First-principles data

NiPtZr2 in Pmc2_1, No. 26 was studied in PBEsol, where its energy of formation equals -0.77 eV/atom.
Ge4Pt2TaZr3 in Cm, No. 8 was studied in r2SCAN+SOC (remark: doubtful: it includes the strain energy of another functional's geometry), where its energy of formation equals -0.76 eV/atom.
Within PET-OMat-S (machine-learned potential), AsBi2La4N2 in C2/m, No. 12 is found to have an energy of formation of -1.21 eV/atom.
Ir3Sc2Zn in P-3m1, No. 164 was studied in PBEsol, where its energy of formation equals -0.73 eV/atom.
In5Ga3NAs7 in R3 was studied in LDA (remark: doubtful: it includes the strain energy of another functional's geometry), where its energy of formation equals -0.09 eV/atom.
Within PBEsol, Nb2WRh3Al6 in Cmmm is found to have an energy of formation of -0.61 eV/atom.
Within PET-OMAD-S (machine-learned potential), CsSnSe3 in P-1 is found to have an energy of formation of -0.68 eV/atom.
Within MACE-MPA-0 (machine-learned potential), CdZn2HgSTe3 in Amm2 is found to have an energy of formation of -0.43 eV/atom.
Ti3SiGe5 in C2 was studied in HSE06, where its energy of formation equals -0.43 eV/atom.
TaNiSi in Pnma was studied in SevenNet-l3i5 (machine-learned potential), where its energy of formation equals -0.70 eV/atom.
Pd2SbY in P6_3/mmc, No. 194 was studied in PBEsol, where its energy of formation equals -0.92 eV/atom.
N6Y5Zr in C2/m, No. 12 was studied in r2SCAN, where its energy of formation equals -1.99 eV/atom.
Ca4Ge3Mg4Si in I4mm, No. 107 was studied in LDA (remark: doubtful: it includes the strain energy of another functional's geometry), where its energy of formation equals -0.60 eV/atom.
Al2Ga3InTe6 in Cm, No. 8 was studied in rev-vdW-DF2, where its energy of formation equals -0.35 eV/atom.
AlCu3GaY2 in Cm, No. 8 was studied in LDA, where its energy of formation equals -0.39 eV/atom.
Within r2SCAN, NO2SrTa in I4cm, No. 108 is found to have an energy of formation of -2.68 eV/atom.
Pb8S5Se3 in Cm, No. 8 was studied in PBEsol, where its energy of formation equals -0.55 eV/atom.
MoNi2Si2 in P4/mbm, No. 127 was studied in r2SCAN, where its energy of formation equals -0.43 eV/atom.
La6Sb2AsBr6 in P-31m was studied in r2SCAN+D3(BJ), where its energy of formation equals -2.06 eV/atom.
Within LDA, GeO8Sc4 in C2/m, No. 12 (remark: doubtful: it includes the strain energy of another functional's geometry) is found to have an energy of formation of -3.38 eV/atom.
Within HSE06, Cs3K3S2Se3Te in R3, No. 146 is found to have an energy of formation of -1.02 eV/atom.
CdGeK2Se4 in I-42m, No. 121 was studied in MACE-MPA-0 (machine-learned potential), where its energy of formation equals -0.80 eV/atom.
Ti7VSi8 in Pmmm was studied in r2SCAN-L (remark: doubtful: it includes the strain energy of another functional's geometry), where its energy of formation equals -0.41 eV/atom.
Ga12Sn3Sb6TeS2 in Fmm2 was studied in HSE06, where its energy of formation equals -0.21 eV/atom.